{"formula": "pristine W(110)", "case": "reaction MoCl5 → MoCl5* (between the inhibitors) at a full inhibitor layer of pinacolborane (bound by HBpin → BC6H12O2* + ½ H2; 2.7 per nm²), at a gas pressure of 10 Pa, in a 1.48 nm² simulation cell", "xc": "transition-state theory on rev-vdW-DF2//r²SCAN+rVV10", "remark": "not checked against measurements; each molecule is taken to wait as the bound ion; from a constrained structure, not a true saddle; the adsorbed precursor is ionized, so this holds only at about one per cell; the inhibitors move aside, over an unknown barrier; the top may be a constrained point on the way into the layer; with estimated vibrations", "log10 k_fwd (k_fwd in s⁻¹, adsorbed reactant) at 400 °C": 2.3}